Q: What does LDA give for a (010)-oriented surface of Sc3TeSe (P2_1/m) (3.9 Å slab) (remark: doubtful: it includes the strain energy of another functional's geometry)?
A: The surface energy is 1.10 J/m2.

Q: What does N12-SX give for a (11-20)-oriented surface of ordered Mg0.25Cd0.75S0.25Te0.75 (P3m1) (6.7 Å slab)?
A: The electron affinity is 3.03 eV.